First-principles data

We ran r2SCAN on the (102) face of Al₃Nb₁₂Ta in Pmmm and found that its workfunction is 3.9 eV.
When Sc3In in Pm-3m is calculated with Meep, on r²SCAN, the 365 nm extinction ratio as a wire-grid polarizer is 21.9 dB and the transmission of the wire grid at 365 nm is 65 %.
When AgPt₂S₂Se₂ in P2/m is calculated with HSE06, the calculated smallest direct gap is 1.04 eV.
We ran r2SCAN on GePd₄ in P4̄2₁c and found that its elastic shear modulus is 29 GPa and its Young's modulus is 83 GPa.
When CuInSiTe₄ in I4̄ is calculated with r2SCAN, the V/N is 32 Å³ per atom.
When GeNiO₃ in R3c is calculated with Boltzmann equation in r²SCAN+U, the proportion of κ_lat due to intermode phonon tunnelling at 300 K (Boltzmann transport, r²SCAN+U) is 2.20 % and the r2SCAN+U BTE mode-averaged phonon linewidth normalized by frequency at 300 K is 1.33 %.
When AsIn₃Se₂ in I4/mmm (spin-orbit: if heavy) is calculated with isotropic Eliashberg theory in r²SCAN, the Tc from the isotropic Eliashberg equations using r2SCAN with any SOC correction applied is 1.8 K.
When Fe2Ti2O7 in C2/m is calculated with HSE06, the E_f is -2.5 eV/atom.
When the (011) face of B₂F₄ in P2₁/c is calculated with r²SCAN+rVV10, the surface energy γ is 0.1 J/m².
When Ag₂GeS₂Se in Cc is calculated with HSE06, the calculated smallest direct gap is 1.55 eV.
When ordered Mg₀.₈Zn₀.₂S in R3m is calculated with r²SCAN+rVV10, the density is 2.45 g/cc, the energy above the convex hull of competing phases is 57 meV atom⁻¹ and the atomisation energy per atom is 3.93 eV/atom.
When AgInMg₂Te₄ in I4̄2m (temperature: 300) is calculated with HSE06, the HSE06 lattice thermal conductivity κ_lat in the c direction at 300 K from the phonon Boltzmann equation is 3.22 W/(m·K).